First-principles data

HSE06 on r²SCAN geometries predicts that a Zn atom (neighbours O at 1.97, 1.99, 2.06 and 2.19 Å; H at 1.68 Å; nearest metal Zn at 2.75 Å; 1.68 Å from the defect) at interstitial H (charge -1; as H on metal; nearest metals Zn at 1.7 Å, Zn at 1.8 Å, In at 2.2 Å, Zn at 2.5 Å and In at 3.2 Å) in amorphous InGaZnO4 (a-InGaZnO4) (remark: such values missed their lab check; a learned potential made the glass; usually not the lowest form at this charge) has a nuclear quadrupole coupling constant C_Q of ⁶⁷Zn of 22.7 MHz and a quadrupole asymmetry parameter η of 0.28.